{"formula": "Na2Pd3O4", "sg": "Immm", "case": "+2% uniaxial strain along [001], other dimensions held", "xc": "DD-RSH-CAM", "calculated bandgap energy [eV]": 2.70}
{"formula": "HfZrTiS₆", "sg": "P3m1, No. 156", "xc": "DFT (LDA)", "remark": "doubtful: the gap is so narrow that the bands may be inverted", "direction-averaged hole mass mh (harmonic mean) [m₀]": 0.748}
{"formula": "SrPd2GeP", "sg": "I4mm", "xc": "PET-OMAD-S (machine-learned potential)", "lowest optical phonon frequency at Γ (imaginary shown as negative) [1/cm]": 80.53}
{"formula": "HfZrSnS₆", "sg": "R3, No. 146", "case": "under an applied pressure of 2 GPa", "xc": "PET-OMAD-S+D3(BJ) (machine-learned potential)", "V/N [A^3/atom]": 19.9}
{"formula": "TiNb₃", "sg": "Fm-3m, No. 225", "xc": "DFT-HSE06", "calculated bandgap energy [eV]": 0.00}
{"formula": "LaZnPO", "sg": "R-3m, No. 166", "xc": "PET-OMat-S (machine-learned potential)", "lowest optical phonon frequency at Γ (imaginary shown as negative) [1/cm]": 75.14, "κl,avg (300 K) [W m⁻¹ K⁻¹]": 5.979, "κL perpendicular to c at room temperature [W m⁻¹ K⁻¹]": 7.107, "κL,c(300 K) [W m⁻¹ K⁻¹]": 3.723, "orientation-averaged phonon thermal conductivity at room temperature for isotopically pure material [W m⁻¹ K⁻¹]": 6.059}
{"formula": "In5P2As2Sb", "sg": "Cm", "xc": "PET-OMAD-S (machine-learned potential)", "shear modulus (VRH average) [GPa]": 25.12, "modulus of elasticity (Hill average) [GPa]": 65.26, "Poisson's ratio from the Hill-averaged bulk and shear moduli": 0.299, "hardness (Vickers, empirical estimate) [GPa]": 3.794, "longitudinal sound velocity vl (polycrystalline) [km s⁻¹]": 4.045, "vt (polycrystal) [km s⁻¹]": 2.166}
{"formula": "MgZnHg₄Se₄Te₂", "sg": "Cm, No. 8", "case": "under an applied pressure of 8 GPa", "xc": "DFT-r2SCAN", "density ρ [g/cm^3]": 8.211, "⟨dNN⟩ [Å]": 2.494, "shortest Zn–neighbor distance in the first coordination shell [Å]": 2.374, "first-shell Zn bond distance (max.) [Å]": 2.553, "ΔV/V [%]": -16.82}